r²SCAN+rVV10 predicts that the (10-10) face of Re₃Co (space group P6₃/mmc) (9.2-Å-thick slab) has a surface energy σ of 3.8 J/m2.

DFT (PBE) gives the (001) surface of Pd (space group Fm-3m) (3.9 Å film) (remark: doubtful: it includes the strain energy of another functional's geometry) a surface energy σ of 1.5 J/m2. In experiments on Pd (fcc, Fm-3m), the mean surface energy is 2.1 J/m².

DFT (PBEsol) gives the (001) face of Co₂Pd (space group Immm) (15.8-Å-thick slab) a surface energy σ of 2.8 J/m2.

PET-OMAD-S (machine-learned potential) predicts that the (11-20) face of CuPt-ordered AlGaAs₂ (4.0-Å-thick slab) has a surface energy σ of 0.6 J/m2.